rev-vdW-DF2 run on atomic H adsorbed on Ir(111) precovered with 7.8 Cl per nm², 1.03 nm² cell (remark: this method missed its lab check on clean surfaces; the search may have missed a lower arrangement of the layer) finished: reaction energy of formation from gaseous H2 = -0.16 eV, ΔE_ads relative to the clean surface (positive = weaker adsorption) = 0.34 eV